HfCl₄ [P2/c, No. 13] was studied in HSE06@PBE, where its calculated bandgap equals 5.45 eV.

Within DFT (LDA), InGaAl2O6 [Cm] (-0.5% biaxial strain in the (001) plane) is found to have a volume per atom of 10.1 Å3/atom.

Within PET-OMAD-S (machine-learned potential), cubic TiBaO₃ (applied [110]–[001] shear of +2.25%) is found to have a softest optical mode frequency at q = 0 (negative if unstable) of -198.0 1/cm.

WMoAl4 [F222] was studied in DFT (LDA) (remark: doubtful: it includes the strain energy of another functional's geometry), where its E_f equals -0.12 eV/atom.

Within vdW-DF2, Ga₂AgLi [Fm3̄m, No. 225] is found to have a calculated bandgap of 0.00 eV.

Mg2TiGeO6 [R3] (+2.4% biaxial strain in the (0001) plane) was studied in rigid-ion Morse (force field), where its volume per atom equals 10.6 Å3/atom.

NaSbS₂ [R3̄m, No. 166] was studied in DFT-PBE (remark: doubtful), where its softest optical mode frequency at q = 0 (negative if unstable) equals 71.22 1/cm.

Within SevenNet-0 (machine-learned potential), PdCo₂Fe [P4mm, No. 99] is found to have a shear modulus (VRH average) of 56.19 GPa, a Hill-averaged Young's modulus of 136.3 GPa, a c11 of 156.1 GPa, a c12 of 21.52 GPa, a c13 of 63.95 GPa and a c33 of 101.7 GPa.

Within r²SCAN+rVV10, HfSeTe [P6̄m2, No. 187] (lattice fixed to that of MoSeTe) is found to have a DOS within ~0.2 eV of EF of 0.664 states/eV per atom.

AlCuCo₂ [Pmmm, No. 47] (lattice fixed to that of Ta₂CuAl) was studied in DFT-PBE, where its magnetization M equals 0.70 μB per atom.

InAlSc₃YN₆ [Pmm2, No. 25] (uniaxial strain ε = +1.6% along [100]) was studied in DFT-PBEsol, where its direction-averaged hole mass mh (harmonic mean) equals 0.459 m0, its strain energy per atom equals 3.161 meV atom⁻¹ and its axial stress under uniaxial loading (tensile positive) equals 5.538 GPa.

Sc2Ge2S5 [P-3m1] was studied in DFT (LDA) (remark: doubtful: it includes the strain energy of another functional's geometry), where its E_f equals -1.41 eV/atom.

CrTi₂N₃ [Immm, No. 71] (biaxial ε∥ = +0.8%, (001) plane) was studied in DFT-PBEsol, where its longest Cr–neighbour distance in the first coordination sphere equals 2.105 Å and its ε⊥ (normal to the (001) plane) equals -0.579 %.

AuLaBaSi₃ [Amm2, No. 38] was studied in rSCAN, where its DOS within ~0.4 eV of EF equals 0.417 states/eV per atom.

Within PBE+U, N-melilite Gd₂Si₃N₄O₃ is found to have a largest single-site spin moment (m_max) of 6.850 Bohr magnetons.

SrBa₂O₃ [P3̄m1, No. 164] (under 1 GPa) was studied in DFT-PBE, where its change in cell volume equals -1.330 %.